Ag$_2$AuF [R3m] was studied in r2SCAN meta-GGA, where its reflectivity at 450 nm equals 34 %, its reflectivity at 550 nm equals 45 %, its reflectivity at 633 nm equals 76 % and its reflectivity at 650 nm equals 77 %. Within r2SCAN meta-GGA, Ca5LaTl6 [Cmmm] is found to have a reflectivity at 450 nm of 59 %, a reflectivity at 550 nm of 57 %, a reflectivity at 633 nm of 65 % and a reflectivity at 650 nm of 66 %. Within r2SCAN meta-GGA, ZnRh5Mg2B2 [P4/mbm, No. 127] is found to have a reflectivity at 450 nm of 47 %, a reflectivity at 550 nm of 49 %, a reflectivity at 633 nm of 50 % and a reflectivity at 650 nm of 52 %. Within r2SCAN meta-GGA, PtZnSb [F-43m] is found to have a reflectivity at 450 nm of 42 %, a reflectivity at 550 nm of 40 %, a reflectivity at 633 nm of 46 % and a reflectivity at 650 nm of 49 %. Within r2SCAN meta-GGA, Hf$_3$RuAl$_3$Si$_2$ [P-62m] is found to have a reflectivity at 450 nm of 52 %, a reflectivity at 550 nm of 51 %, a reflectivity at 633 nm of 54 % and a reflectivity at 650 nm of 54 %. Zr4ZnGa3 [Pmm2] was studied in r2SCAN meta-GGA, where its reflectivity at 450 nm equals 40 %, its reflectivity at 550 nm equals 36 %, its reflectivity at 633 nm equals 43 % and its reflectivity at 650 nm equals 45 %. Within r²SCAN+rVV10, La4TeSeS2 [P2/m, No. 10] is found to have a reflectivity at 450 nm of 16 %, a reflectivity at 550 nm of 17 %, a reflectivity at 633 nm of 46 % and a reflectivity at 650 nm of 52 %. Y2AgGe3 [Fmmm] was studied in r2SCAN meta-GGA, where its reflectivity at 450 nm equals 51 %, its reflectivity at 550 nm equals 54 %, its reflectivity at 633 nm equals 53 % and its reflectivity at 650 nm equals 52 %.